DFT results

Al-terminated D022 Al3Nb(101) with a flat, clean surface, slab cut with (Nb) as the second layer, 0.88 Å beneath the top one, primitive surface mesh by r²SCAN => relaxation of the top interlayer spacing (negative if it contracts) -10.4 %
Si-terminated MnP-type PdSi(001) with a flat, clean surface, cut with its top layer 0.73 Å above the next (Pd) layer, primitive surface cell by r²SCAN => relaxation of the top interlayer spacing (negative if it contracts) -5.0 %
clean, flat face-centered cubic Cu(210) surface, primitive in-plane cell by r²SCAN => relaxation of the top interlayer spacing (negative if it contracts) -15.5 %
Hf2Si(110)-Hf (CuAl2 prototype), flat clean surface, slab cut with (Si) as the second layer, 0.87 Å beneath the top one, primitive surface mesh by r²SCAN => relaxation of the top interlayer spacing (negative if it contracts) -27.5 %
YSi(010)-Y (CrB prototype), flat clean surface, slab cut with (Si) as the second layer, 0.68 Å beneath the top one, primitive surface mesh by r²SCAN => relaxation of the top interlayer spacing (negative if it contracts) -16.6 %
CsCl-type NiAl(110) with a flat, clean surface, 93 Å² surface cell by r²SCAN => relaxation of the top interlayer spacing (negative if it contracts) -0.4 %
Al/Zr-terminated D023 Al3Zr(110) with a flat, clean surface, primitive in-plane cell by r²SCAN => relaxation of the top interlayer spacing (negative if it contracts) -3.9 %
Al-terminated D022 Al3Ti(101) with a flat, clean surface, slab cut with (Ti) as the second layer, 0.87 Å beneath the top one, primitive surface mesh by r²SCAN => relaxation of the top interlayer spacing (negative if it contracts) -14.5 %
C49 ZrSi2(001) with a flat, clean surface, primitive in-plane cell by r²SCAN => relaxation of the top interlayer spacing (negative if it contracts) -3.5 %
CsCl-type RuAl with a smooth, uncontaminated (110) surface, in-plane cell area 101 Å² by r²SCAN => relaxation of the top interlayer spacing (negative if it contracts) -1.0 %
C54 TiSi2(100) with a flat, clean surface, primitive surface cell, with a the shortest axis and c the longest by r²SCAN => relaxation of the top interlayer spacing (negative if it contracts) -16.2 %
clean, atomically smooth (110) surface of body-centered cubic tungsten, in-plane cell area 114 Å² by r²SCAN => relaxation of the top interlayer spacing (negative if it contracts) -3.6 %
Al/Nb-terminated A15 Nb3Al(100) with a flat, clean surface, primitive in-plane cell by r²SCAN => relaxation of the top interlayer spacing (negative if it contracts) -17.2 %
D513 Ni2Al3(11-20) with a flat, clean surface, in-plane cell area 135 Å² by r²SCAN => relaxation of the top interlayer spacing (negative if it contracts) -1.3 %
Al/Mo-terminated A15 Mo3Al(100) with a flat, clean surface, primitive in-plane cell by r²SCAN => relaxation of the top interlayer spacing (negative if it contracts) -17.9 %
flat, uncovered (001) face of MoSi2 in the C11b structure, ending in a layer of Si atoms, slab cut with (Mo) as the second layer, 1.29 Å beneath the top one, primitive surface mesh by r²SCAN => relaxation of the top interlayer spacing (negative if it contracts) -6.2 %
flat, uncovered (001) face of Al8Mo3 in the C2/m structure, ending in a layer of Al atoms, cut with its top layer 1.16 Å above the next (Mo) layer, primitive surface cell, cell with β = 101° by r²SCAN => relaxation of the top interlayer spacing (negative if it contracts) -11.2 %
Si-terminated MnP-type RhSi(001) with a flat, clean surface, cut with its top layer 0.93 Å above the next (Rh) layer, primitive surface cell by r²SCAN => relaxation of the top interlayer spacing (negative if it contracts) -14.9 %
Ta2Si(110)-Ta (CuAl2 prototype), flat clean surface, slab cut with (Si) as the second layer, 0.75 Å beneath the top one, primitive surface mesh by r²SCAN => relaxation of the top interlayer spacing (negative if it contracts) -72.2 %
bcc Mo(321) with a flat, clean surface, primitive surface cell by r²SCAN => relaxation of the top interlayer spacing (negative if it contracts) -11.8 %
Si-terminated fluorite CoSi2(111) with a flat, clean surface, cut with its top layer 0.77 Å above the next (Co) layer, primitive surface cell by r²SCAN => relaxation of the top interlayer spacing (negative if it contracts) -15.1 %
fluorite NiSi2(110) with a flat, clean surface, primitive surface cell by r²SCAN => relaxation of the top interlayer spacing (negative if it contracts) -0.3 %